| Formula | Symmetry | Case | Method | Result |
|---|---|---|---|---|
| SiC (100) [F4̄3m]/SrSe (100) [Fm3̄m] junction | - | - | r²SCAN+rVV10 | work of separation W_sep 1.63 J/m²; shortest film–substrate distance 2.29 Å; interface dipole Δ 2.60 eV |
| Zr₁₀Ga₃Sb₃ | P6̄2m | (101̄2) facet | r2SCAN | work function Φ 3.91 eV |
| ZrS₃ (001) [P2₁/m]/CuAlS₂ (110) [I4̄2d] | - | - | r²SCAN+rVV10 with HSE06 band edges | VBO (ZrS₃ relative to CuAlS₂) -1.12 eV; CBO (ZrS₃ relative to CuAlS₂) -2.29 eV |
| InN (112̄0) [P6₃mc]/Ge₃N₄ (101̄0) [P31c] | - | - | r²SCAN+rVV10 with HSE06 band edges | VBO (InN relative to Ge₃N₄) -0.159 eV; CBO (InN relative to Ge₃N₄) -3.30 eV |